Simulation summary

* kesterite Cu2GeTe4Zn, Zn-site Ag, on 1 of 5 sublattice sites: LDA (remark: doubtful: it includes the strain energy of another functional's geometry) energy of substitution 0.8 eV
* monoclinic S2Se2SnZr (Cc, monoclinic), Sn-site Al, on 1 of 4 sublattice sites: AM05 (remark: doubtful: it includes the strain energy of another functional's geometry) energy of substitution -0.5 eV
* tetragonal CrMnV2 (P4/mmm, tetragonal), Mn-site Mo, on 1 of 8 sublattice sites: LDA (remark: doubtful: it includes the strain energy of another functional's geometry) energy of substitution 0.8 eV
* C15 Cr2Nb (Fd-3m, cubic), Nb-site Cu, on 1 of 8 sublattice sites: r²SCAN energy of substitution 1.2 eV
* triclinic Al2As6BGa3 (P1, triclinic), Al-site Hg (site 1 of 2), on 1 of 4 sublattice sites: PBEsol energy of substitution 1.7 eV
* Mn5Si3-type Si3Zr5, Zr-site Fe (8-fold site), on 1 of 20 sublattice sites: HSE06 energy of substitution 1.3 eV
* cubic AsIrTe (P213, cubic), As-site O, on 1 of 8 sublattice sites: HSE06 (remark: doubtful: it includes the strain energy of another functional's geometry) energy of substitution 2.3 eV
* orthorhombic AgAu3Ga4Sr2 (C222, orthorhombic), Au-site In (5-fold site), on 1 of 9 sublattice sites: r2SCAN+SOC (remark: doubtful: it includes the strain energy of another functional's geometry) energy of substitution 0.8 eV
* tetragonal Au6CrIn (P4/mmm, tetragonal), Cr-site Co, on 1 of 4 sublattice sites: r2SCAN+rVV10 (remark: not the ground state) energy of substitution 0.7 eV
* W2MoAl (Ama2), Nb substituting for Mo, 1 in 8: HSE06 energy of substitution -0.2 eV
* hexagonal AlTi3 (P63/mmc, hexagonal), Ti-site Y, on 1 of 18 sublattice sites: r²SCAN energy of substitution 1.4 eV
* tetragonal Ir3Rh (P4/mmm, tetragonal), Ir-site Cu (next to 12 Ir), on 1 of 24 sublattice sites: MACE-MPA-0 (machine-learned potential) energy of substitution 0.6 eV
* MoPt4Ni3 (C2/m), Au substituting for Ni (next to 4 Mo and 8 Pt), 1 in 12: r²SCAN energy of substitution 1.0 eV
* Ga3Al4P4As3 (R3m), S substituting for P (site 2 of 4), 1 in 12: PBEsol energy of substitution 0.3 eV
* ScRhPt2 (P4/mmm), Ta substituting for Sc, 1 in 8: rev-vdW-DF2 (remark: doubtful: it includes the strain energy of another functional's geometry) energy of substitution 0.4 eV
* tetragonal Mn3N2 (P4/mmm, tetragonal), Mn-site Ti (5-fold site), on 1 of 24 sublattice sites: MACE-MPA-0 (machine-learned potential) energy of substitution -2.3 eV
* Mg2NiBr6 (C2/m), S substituting for Br (next to 2 Mg and 1 Ni), 1 in 18: r2SCAN+rVV10 energy of substitution 2.2 eV
* monoclinic Co6Fe5Mn (C2/m, monoclinic), Co-site Ni (next to 6 Fe and 2 Mn), on 1 of 12 sublattice sites: r²SCAN energy of substitution 0.4 eV
* tetragonal InRh2Si (P4/mmm, tetragonal), In-site Ag, on 1 of 8 sublattice sites: r²SCAN energy of substitution -0.2 eV
* SiC (P3m1), Rh substituting for Si (site 5 of 5), 1 in 20: PBEsol energy of substitution 4.1 eV
* cubic CoGaMo (F-43m, cubic), Co-site Ni, on 1 of 8 sublattice sites: HSE06 (remark: doubtful: it includes the strain energy of another functional's geometry) energy of substitution 0.3 eV
* rock-salt SnSe (Fm-3m), Ta substituting for Sn, 1 in 16: r2SCAN+rVV10 (remark: doubtful) energy of substitution 1.8 eV
* isoferroplatinum (FePt3), Fe-site Si, on 1 of 8 sublattice sites: PET-OMat-S (machine-learned potential) (remark: not the ground state) energy of substitution -0.3 eV
* rhombohedral PdPt2RhSc4 (R-3m, rhombohedral), Pt-site Al, on 1 of 8 sublattice sites: r²SCAN energy of substitution 1.7 eV
* Ca5Cu2Cd (Fmmm), Sr substituting for Ca (9-fold site), 1 in 20: r2SCAN+SOC (remark: doubtful: it includes the strain energy of another functional's geometry) energy of substitution 0.2 eV
* Sr2Pd4InAs3 (C222), Co substituting for Pd (site 1 of 3), 1 in 12: HSE06 energy of substitution 0.4 eV
* ZrPt3Al2 (P63/mmc), Ni substituting for Al, 1 in 12: HSE06 (remark: doubtful) energy of substitution 1.6 eV
* tetragonal BaMoO4, Mo-site In, on 1 of 4 sublattice sites: r2SCAN+rVV10 (remark: doubtful: it includes the strain energy of another functional's geometry) energy of substitution 10.0 eV
* In3NP2 (Cm), C substituting for N (site 2 of 2), 1 in 6: r2SCAN+D3(BJ)-ATM energy of substitution 2.3 eV
* monoclinic CdPbSe2 (C2/m, monoclinic), Pb-site In (site 1 of 2), on 1 of 12 sublattice sites: TM (remark: doubtful: it includes the strain energy of another functional's geometry) energy of substitution 0.5 eV
* monoclinic ordered Rb2Cd0.5Zn0.5Sn (C2/m, monoclinic), Zn-site Ag, on 1 of 4 sublattice sites: r2SCAN+D3(BJ)-ATM (remark: doubtful: it includes the strain energy of another functional's geometry) energy of substitution 0.5 eV
* hexagonal CoMg6Sn2 (P-62m, hexagonal), Mg-site Au (13-fold site), on 1 of 18 sublattice sites: LDA (remark: doubtful: it includes the strain energy of another functional's geometry) energy of substitution -0.2 eV